First-principles data

Q: What does vdW-DF give for the (11-20) surface of MgZn3O4 (P3m1) (8.1 Å film)?
A: The CBM depth below vacuum is 3.7 eV.

Task: estimate the DFT (LDA) result for Al<sub>4</sub>SbAs<sub>3</sub> (P-43m).
Answer: incompressibility 69 GPa

Q: What does PBE+D3(BJ) give for InGa2Al2As5 (Cm)?
A: The average electron effective mass is 0.04 m0.

Q: What does PET-OMat-S (machine-learned potential) give for Ga<sub>3</sub>InSb<sub>2</sub>As<sub>2</sub> (Amm2)?
A: The shear modulus (VRH average) is 28.00 GPa, the Young's modulus E in the Hill approximation is 70.21 GPa, the frequency of the highest optical mode at Γ in the computed cell is 218.7 1/cm, the energy of mixing ΔE<sub>mix</sub> (reference states: InGa<sub>3</sub>Sb<sub>4</sub> and InGa<sub>3</sub>As<sub>4</sub>, both in space group Amm2) is 22.77 meV/atom, the VRH Poisson's ratio is 0.254 and the Vickers hardness (empirical model) is 4.227 GPa.

Q: What does SevenNet-0 (machine-learned potential) give for a (100)-oriented Hf<sub>2</sub>LaKO<sub>6</sub> surface (Imm2) (d<sub>slab</sub> = 5.9 Å)?
A: The surface energy is 0.9 J/m^2.

Q: What does DFT-PBE give for a (0001)-oriented hcp zinc surface (P6<sub>3</sub>/mmc) (d<sub>slab</sub> = 7.2 Å)?
A: The electronic DOS in a window of about ±0.2 eV centered on the Fermi energy is 0.222 states/eV per atom.

Q: What does DFT-PBEsol give for a (100)-oriented NiPtMo surface (Imm2) (d<sub>slab</sub> = 6.7 Å)?
A: The surface energy is 2.9 J/m^2.

Task: estimate the r²SCAN+rVV10 result for a 2D sheet of MoWNbS<sub>6</sub> (Cm) (2-layer-thick film).
Answer: work function 6.0 eV

Task: estimate the DFT-PBEsol result for a tin-on-indium substitution (site 1 of 2) in AlGa<sub>2</sub>In<sub>2</sub>As<sub>5</sub> (Cm) (1 of 6 replaced).
Answer: unit cell dimension a 7.196 Å, cell parameter along the b axis 4.149 Å, unit-cell edge length c 17.03 Å, ⟨d<sub>NN</sub>⟩ (dopant site, 4-fold coordination) 2.621 Å and relative variation of the volume per atom 0.831 %

Q: What does rev-vdW-DF2 give for the (010) surface of MnP-type PdSi (Pnma) (3.5 Å film) (remark: doubtful: it includes the strain energy of another functional's geometry)?
A: The surface energy is 1.6 J/m^2.

Q: What does DFT-PBEsol give for a sulfur-on-phosphorus substitution in Al<sub>4</sub>PAs<sub>3</sub> (Pmm2) ((001)-oriented, in-plane biaxial strain of -2.4%, 1 of 4 sites doped)?
A: The ΔE<sub>sub</sub> is 0.3 eV.

Q: What does rSCAN give for a vanadium-on-niobium substitution in C40 niobium disilicide (P6<sub>2</sub>22) (dopant: V, 16.7%)?
A: The electronic DOS in a window of about ±0.4 eV centered on the Fermi energy is 0.324 states/eV per atom.

Task: estimate the AM05 result for a (11-20)-oriented ScInN<sub>2</sub> surface (P3m1) (d<sub>slab</sub> = 7.1 Å).
Answer: IP 4.4 eV

Task: estimate the DFT-PBEsol result for a copper-on-cobalt substitution (site 1 of 2) in NiCo<sub>3</sub>Si<sub>8</sub> (Pmmm) (1 of 6 replaced).
Answer: electronic DOS in a window of about ±0.4 eV centered on the Fermi energy 0.201 states/eV per atom

Task: estimate the DFT-r2SCAN result for weberite-type La3TaO7 (Cmcm).
Answer: ΔE<sub>f</sub> -3.7 eV/atom

Q: What does HSE06@PBE give for a sheet of Sb2Se3 (Pnma) (1 layer)?
A: The calculated bandgap is 1.3 eV.
In the lab, bulk Sb2Se3 (Pnma) shows a band gap of 1.2 eV (300 K).